DFT (r2SCAN) gives D022 VPt3 (I4/mmm) an elongation of the equilibrium shape of 1, a flatness of the equilibrium shape of 1.1, a mean surface energy of the equilibrium shape of 2.02 J/m², a formation energy of a 5 nm particle of -0.280 eV per atom, a sphericity of the equilibrium shape of 0.93 and a share of the equilibrium shape on {001} of 8.8 %.

DFT (r2SCAN) predicts that scheelite SrWO4 has an electronic permittivity by r2SCAN of 3.34.

r2SCAN+rVV10, against HSE06's band edges predicts that a P atom occupying a S lattice site (PS) in AgGaTeS (Cc, monoclinic) has a defect's deepest level, from the nearer band edge of 0.50 eV, a defect's acceptor level, above the valence-band top of 0.50 eV, a defect's classical barrier to capture of 2.15 eV and a peak energy of the acceptor's emission of 1.01 eV.

DFT (r2SCAN) predicts that Y31MoAg32 intermetallic (Im-3m, cubic) has an energy of formation of -0.3 eV/atom.

DFT (r2SCAN) predicts that ordered LaTe0.75S0.25 (R-3m, rhombohedral) has a surface energy of the lowest termination of the easiest face of 0.48 J/m² and a work function of the lowest termination of the easiest face of 2.65 eV.

DFT (r2SCAN) gives ZnRuO4 (P21/c) a mean surface energy of the equilibrium shape of 0.642 J/m², a share of the equilibrium shape on its main form of face of 54 %, a flatness of the equilibrium shape of 1.02, an elongation of the equilibrium shape of 1.7 and a formation energy of a 5 nm particle of -1.033 eV per atom.

DFT (r2SCAN) predicts that a (11-1)-oriented surface of PbZrO4 (lead zirconium oxide) (P2/c, monoclinic) (on: cation) (remark: with the H2O split) has an adsorption energy of H2O on a metal or metalloid ion of -1.62 eV and an adsorption energy of H2O on a metal or metalloid ion less that of NH3 of 0.00 eV.

BEEF-vdW, on RPBE's structures predicts that a (110)-oriented surface of ZrTiC (zirconium titanium carbide) (Imma, orthorhombic) (slab: large) has an adsorption energy of H by BEEF-vdW of -0.96 eV.

DFT (r2SCAN) gives monoclinic Cu2SiS3 an energy of formation of -0.6 eV/atom.

hybrid DFT (HSE06) gives Cu2ZnGeTe2Se2 (C2, monoclinic) a volume of 25 Å³/atom.

DFT (r2SCAN) gives HfZr4TiSi4 (hafnium zirconium titanium silicide) (P4/m, tetragonal) a density of 6.44 g/cm³, an energy above competing phases of 15 meV/atom, a cohesive energy of 6.15 eV/atom and a states at Fermi level of 0.57 per eV per atom.

DD-r2SCANH with spin-orbit coupling gives BaBi2O6 (barium bismuth oxide) (P-31m, trigonal) a computed band gap of 3.8 eV. As measured, BaBi2O6 (P-31m) has a band gap of 1.93 eV (PbSb2O6 type).

r2SCAN+rVV10 predicts that double perovskite Ca2MgTeO6 has a shear modulus of 84 GPa and a Young's modulus of 212 GPa.

DFT (r2SCAN) gives ScB3O6 (Ibam, orthorhombic) a bulk modulus of 166 GPa.

r2SCAN+rVV10 predicts that a (31-2)-oriented surface of Nb3Mo7 intermetallic (C2/m, monoclinic) has a work function of 4.6 eV.

r2SCAN+U predicts that Ca15Cu16ZnO32 (calcium copper zinc oxide) (C2/m, monoclinic) has a largest atomic moment of 0.55 μB and a magnetisation of 0.00 T.